Ru3PtPdNi intermetallic [Pmm2] (+1% (001) biaxial strain) was studied in CHGNet 0.3.0 (machine-learned potential), where its ΔE vs. the undeformed cell equals 2.514 meV/atom and its average of the two in-plane principal stresses (tension taken as positive) equals 2.891 GPa. A 2D sheet of germanium diiodide (constrained to the SnI2 lattice) was studied in GGA-PBE, where its average nearest-neighbor distance equals 3.098 Å, its separation of the outermost nuclei along the surface normal equals 3.240 Å and its ⟨d⟩ from the Ge site to its 6 NNs equals 3.098 Å.